Simulation summary

We ran r2SCAN meta-GGA on Ti2Ru4Ga3 in P-3m1 and found that its avg. Bader charge (Ti) is 1.43 e, its avg. Bader charge (Ru) is -0.88 e and its avg. Bader charge (Ga) is 0.22 e.